Simulation summary

compound	system	functional	remark	piezoelectrically stiffened longitudinal sound velocity along the c axis [km/s]
wurtzite polymorph of Zn₀.₆₇Mg₀.₃₃O with S substituting for 8.33 of every 100 anions	fully relaxed, single Zn₃₂Mg₁₆O₄₄S₄ SQS	LDA	not checked against measurements	6.82
(Li, Ta)-codoped w-GaN with Li on 16.7% and Ta on 16.7% of cation sites	fully relaxed, single Ga₃₂Li₈Ta₈N₄₈ SQS	r2SCAN+rVV10	not checked against measurements	5.49
(Sr, Sn)-codoped w-AlN with Sr on 25% and Sn on 25% of cation sites	fully relaxed, single Al₂₄Sr₁₂Sn₁₂N₄₈ SQS	r2SCAN+rVV10	the gap is narrow, which makes responses unsure	6.81
wurtzite-structure Zn₀.₆₇Mg₀.₃₃O with 12.5% cation-site occupancy by scandium and 6.25% charge-compensating metal-site vacancies	fully relaxed, single Zn₂₃Mg₁₆Sc₆O₄₈ SQS	r2SCAN+rVV10	not checked against measurements	5.59
wurtzite GaN alloyed with Cr at 8.33% of the cation sites	fully relaxed, single Ga₄₄Cr₄N₄₈ SQS	HSE06	not checked against measurements	7.89
(Ca, Sn)-codoped w-AlN with Ca on 25% and Sn on 25% of cation sites	fully relaxed, single Al₂₄Ca₁₂Sn₁₂N₄₈ SQS	LDA	the gap is narrow, which makes responses unsure	7.41